crystal; case; method; remark; energy of the transition state relative to the gas-phase reactant [eV]
the reaction CH3OH* → CH3* + OH* on Mo(110) precovered with 2.3 (Cp) per nm²; 1.75 nm² cell; optB88-vdW//rev-vdW-DF2; "the same calculation in rev-vdW-DF2 missed its lab check on clean surfaces' barriers; any barrier to entering the layer is left out"; 0.12
conversion of adsorbed CH₃OH to adsorbed CH₃O plus adsorbed hydrogen on Ru(101̄5) covered beforehand by 1.2 DMBD per nm²; 1.69 nm² cell, dmbd: 2,3-dimethylbutadiene; r2SCAN+rVV10//rev-vdW-DF2; "the same calculation in rev-vdW-DF2 missed its lab check on clean surfaces' barriers; any barrier to entering the layer is left out"; -0.62